Calculated properties

With PBE0, we obtain for baddeleyite-type HfO2 a magnetization M of 0.00 μB/atom.